Q: What does HSE06 give for HgZnSSe (P63mc)?
A: The volume is 25 Å³/atom.

Task: estimate the vdW-DF2 result for MgVO3 (Cmcm) (+2.4% isotropic strain within the (100) plane).
Answer: largest spin moment on one atom 0.975 μB